Computed values

LAK on r2SCAN geometries gives rutile GeO2 (P42/mnm) with W/(W+Ge) = 6.25% (2.2×10²¹ cm⁻³) (supercell with periodic neutral dopants, lattice constants from r2SCAN for the undoped host, mmm site, no spin-orbit) (remark: not checked against measurements; another form is close in energy, and other methods may prefer it) a theoretical mean position of the lowest majority-spin W d level in the band gap above the VBM of 1.77 eV, a theoretical bottom of the lowest majority-spin W d level in the gap (above the valence band edge) of 1.68 eV, a theoretical upper edge of the lowest majority-spin W d impurity band in the gap above the valence band edge of 1.85 eV, a filling of the lowest majority-spin W d level in the forbidden gap of 100 % and a share on W of the lowest majority-spin W d level in the gap of 78 %. optB86b-vdW on r2SCAN geometries gives Ir impurity in hexagonal molybdenum phosphide (MoP) (P-6m2) (rich limits from the elemental reference phases or the onset of spontaneous vacancy formation, neglecting secondary compound phases) (remark: the same calculation in r2SCAN missed its lab check; this route is in doubt) a Q (V_Mo mechanism, equilibrium, Mo-rich, from the most stable site) of 5.83 eV, a Q (V_P mechanism, equilibrium, Mo-rich, from the most stable site) of 3.92 eV, a Q (V_Mo mechanism, equilibrium, P-rich, from the most stable site) of 4.46 eV and a Q (V_P mechanism, equilibrium, P-rich, from the most stable site) of 8.04 eV. DD-PBE0 on HSE06 geometries predicts that the complex formed by a Ge atom occupying a Si lattice site and a S atom occupying an O lattice site in quartz (silicon dioxide) (P3_221) (charge +1, spin 1/2, about C1 symmetry, nucleus: O with 2 Si at 1.58 to 1.63 Å, 3.0 Å from the atom with the most spin) has a Fermi contact hyperfine coupling a_iso of ¹⁷O of -3.43 MHz, a ¹⁷O dipolar hyperfine coupling T (A∥ = a_iso + 2T) of -4.70 MHz, an oxygen-17 quadrupole coupling constant (QCC) of -5.51 MHz and a Voronoi spin population of the atom of 0.025 electrons. PBEsol on HSE06 geometries gives the complex formed by a Cl atom occupying an O lattice site and a Ge atom occupying an Al lattice site in α-aluminium oxide (R-3c) (charge -1, spin 1/2, about C1 symmetry, nucleus: Cl with 3 Al at 2.12 to 2.22 Å and 1 Ge at 2.65 Å, part of the defect, 2.65 Å from the atom with the most spin) (remark: the sign means little, as η is near 1) a ³⁵Cl quadrupole coupling constant of 16.4 MHz. rev-vdW-DF2 predicts that an ordered monolayer of the thiol C18H38S (R-SH → RS* + ½ H2, R = octadecyl) on pristine Ti(0001) (areal density 4.49 nm⁻², 1-molecule supercell) (remark: r2SCAN+rVV10's magnetism here may be an artefact; without spin, though the layer may be magnetic) has a number of gauche defects in the tails of 0 per cell, an average number of bonds formed with the substrate of 3 per molecule and an average S(molecule)–Ti(surface) bond distance of 2.42 Å. r2SCAN meta-GGA gives a Cr atom occupying a La lattice site in hexagonal lanthanum(III) oxide (P-3m1) (net magnetization 5 μB (q = -2), 4 μB (q = -3)) (remark: one charge is never the lowest (negative U); the spin is unsure; it has rearranged away from the named sites; such values missed their lab check) a Franck–Condon shift dFC in charge state -2, from the geometry of charge state -3 of 0.94 eV. r2SCAN with HSE06 band edges predicts that an Y atom occupying a Ga lattice site in cubic gallium aluminum phosphide Ga3AlP4 (P-43m) (chemically ordered alloy, growth conditions giving the lowest formation energy, Δμ(Y) = -2.7 eV, Δμ(Ga) = 0 eV with respect to elemental Y and Ga) (remark: not converged with the cell's size; the defect may not keep this charge in a larger cell; not checked against measurements) has a defect formation energy ΔHD,q (q = +1, EF = EV) of 3.00 eV, a defect formation energy ΔHD,q (q = -1, EF = EV) of 5.01 eV and a defect formation energy ΔHD,q (q = -2, EF = EV) of 7.79 eV. rev-vdW-DF2 predicts that Al(CH3)2Cl2(a) → Al(CH3)Cl2(a) + CH3(a), RuAl(110), Al/Ru termination (remark: further bonds break past the saddle) has an Al-C separation at the saddle point for the dissociating bond of 2.65 Å, a rigid-slab imaginary frequency at the first-order saddle point, given as a positive number of 58 1/cm, a net Bader charge on the adsorbate in the activated complex of -0.50 e and a ZPE correction to the forward barrier of 0.00 eV. DD-PBE0 on HSE06 geometries gives Nb on Hf's site next to Sn on Hf's site in monoclinic HfO2 (P21/c) (charge -2, spin 1/2, about C1 symmetry, nucleus: Hf with 7 O at 2.06 to 2.26 Å, 3.42 Å from the atom with the most spin) (remark: hardly checked against measurements for such a metal; the isotropic part lacks core polarization) an A_iso(¹⁷⁷Hf) of 7.18 MHz and a ¹⁷⁷Hf dipolar HFC A_dip (A∥ = A_iso + 2A_dip) of 0.17 MHz. r2SCAN meta-GGA predicts that an O atom (bonded to 3 In; 3.83 Å from the defect) at two interstitial H from a split H2 (charge 0; as one H on metal and a hydroxyl; the metals nearest to either H are In at 1.9 Å, In at 2.1 Å, In at 2.6 Å, In at 2.6 Å and In at 3.1 Å) in amorphous-phase In2O3 (remark: such values missed their lab check; a learned potential made the glass; includes a lasting rearrangement of the glass) has a ¹⁷O C_Q of 2.89 MHz and a quadrupole asymmetry parameter η of 0.39. RPBE//rev-vdW-DF2 predicts that the reaction 2 Ni(EtCp)2(g) + 9/2 [AlH(CH3)2]2(g) → Ni2Al3(s) + 6 Al(CH3)3(g) + 4 cyclo[C(CHCH3)CHCHCHCH](g) + 13/2 H2(g) (remark: this method missed its lab check, putting depositions too far uphill) has a ZPE-uncorrected reaction energy (electronic energies only) of 1.55 eV, a Gibbs free energy of reaction at 200 °C and 1 bar partial pressure of each gas of -6.11 eV, a Gibbs free energy of reaction at 300 °C and 1 bar partial pressure of each gas of -7.51 eV and a Gibbs free energy of reaction at 400 °C and 1 bar partial pressure of each gas of -8.91 eV. r2SCAN+rVV10 with HSE06 band edges + a hydrogenic model with r2SCAN's band mass predicts that a H atom occupying a Se lattice site in rocksalt lead(II) selenide (Fm-3m) (remark: spin-orbit coupling matters here, and is left out; this method missed its lab check) has a (0/1+) CTL above the VBM of 0.72 eV and a (0/1+) CTL below the CBM of 0.00 eV.